Calculated properties

Task: estimate the DFT-PBE result for MnFe7 (space group P2/m) (+1% biaxial strain in the (001) plane).
Answer: density of states within about 0.2 eV of the Fermi energy 0.923 states/eV per atom, spin polarisation in the vicinity of the Fermi level 44.11 %, maximum local spin moment 2.353 μ_B, E_strained − E_unstrained 2.217 meV atom⁻¹ and mean in-plane stress σ_∥ (positive = tensile) 3.322 GPa

Task: estimate the DFT-PBEsol result for orthorhombic Ni2GeSi (space group Pmc21) (+2.4% biaxial strain in the (001) plane, other dimensions held).
Answer: density of states within about 0.2 eV of the Fermi energy 0.312 states/eV per atom, E_strained − E_unstrained 15.19 meV atom⁻¹ and mean in-plane stress σ_∥ (positive = tensile) 7.755 GPa

Task: estimate the WC result for trigonal Cd3SeTe2 (space group P-3m1) (at 1 GPa) (remark: doubtful).
Answer: density of states within about 0.2 eV of the Fermi energy 0.352 states/eV per atom

Q: What does WC give for monoclinic ZnCu7 (space group P2/m)?
A: The density of states within about 0.2 eV of the Fermi energy is 0.320 states/eV per atom.

Q: What does DFT-PBEsol give for Mo2Ni (space group P-3m1) (on the lattice of Ru2Ni)?
A: The density of states within about 0.2 eV of the Fermi energy is 0.953 states/eV per atom, the ⟨v_F⟩ is 3.964 10⁵ m/s, the ħω_p (directional average) is 7.058 eV, the ab-plane unscreened plasma frequency is 8.214 eV, the free-carrier plasma energy in the c direction is 3.811 eV and the direction-averaged ρλ is 5.621 10⁻¹⁶ Ω m².

Q: What does DFT-PBE give for hexagonal AgPt (space group P63/mmc)?
A: The density of states within about 0.2 eV of the Fermi energy is 0.392 states/eV per atom and the ⟨v_F⟩ is 8.587 10⁵ m/s.

Task: estimate the AM05 result for tetragonal CoHfLi2P2 (space group P-4m2).
Answer: density of states within about 0.2 eV of the Fermi energy 0.393 states/eV per atom, spin polarisation in the vicinity of the Fermi level -21.18 % and maximum local spin moment 0.557 μ_B

Q: What does optB88-vdW give for TiTaC (space group P3m1) (on the lattice of TiMoC)?
A: The density of states within about 0.2 eV of the Fermi energy is 0.830 states/eV per atom and the ⟨v_F⟩ is 3.011 10⁵ m/s.

Q: What does PBEsol+SOC give for orthorhombic Si2CGe (space group Pmm2) (+4.5% shear strain between [100] and [001])?
A: The density of states within about 0.2 eV of the Fermi energy is 0.150 states/eV per atom and the ⟨v_F⟩ is 4.781 10⁵ m/s.

Task: estimate the DFT-r2SCAN result for theta-CuAl2.
Answer: density of states within about 0.2 eV of the Fermi energy 0.324 states/eV per atom

Q: What does PW91 give for cubic HgTm (space group Pm-3m) (remark: doubtful: the average over energy may be far from the value at the Fermi level itself, and can even change the other way)?
A: The density of states within about 0.2 eV of the Fermi energy is 4.075 states/eV per atom, the ⟨v_F⟩ is 0.997 10⁵ m/s and the spin polarisation in the vicinity of the Fermi level is -86.34 %.

Q: What does DFT-PBE give for Co6GeSi2 (space group P-62m)?
A: The density of states within about 0.2 eV of the Fermi energy is 0.872 states/eV per atom, the spin polarisation in the vicinity of the Fermi level is -52.76 % and the maximum local spin moment is 1.175 μ_B.

Q: What does DFT-r2SCAN give for tetragonal Pd3Pt3Fe2 (space group P4mm)?
A: The density of states within about 0.2 eV of the Fermi energy is 0.675 states/eV per atom, the spin polarisation in the vicinity of the Fermi level is -39.58 % and the maximum local spin moment is 3.500 μ_B.

Q: What does DFT-PBE give for Ta2WMoC4 (space group Amm2) (+3% biaxial strain in the (010) plane)?
A: The density of states within about 0.2 eV of the Fermi energy is 0.615 states/eV per atom.

Q: What does DFT (LDA) give for hexagonal HfWS4 (space group P-6m2) (remark: doubtful)?
A: The density of states within about 0.2 eV of the Fermi energy is 0.158 states/eV per atom.

Task: estimate the LAK result for monoclinic CuAg5Ge2 (space group Pm) (remark: doubtful: the k-mesh, or the interpolation on it, may be too coarse).
Answer: density of states within about 0.2 eV of the Fermi energy 0.254 states/eV per atom